Calculated properties

Crystal  Case  Functional  Remark  Quadrupole coupling C_Q of ⁶⁷Zn [MHz]  Field-gradient asymmetry η
amorphous InGaZnO4 with a low mass density of 5.24 g cm⁻³  Zn atom (bonded to 4 O; 2.86 Å from the defect) at an O vacancy (charge 0; the missing O was bonded to 2 Ga and 1 Zn; nearest metals Ga at 1.7 Å, Ga at 1.8 Å, Zn at 1.9 Å, Zn at 2.9 Å and Zn at 3.6 Å)  r2SCAN  such values missed their lab check; a learned potential made the glass  35.5  0.54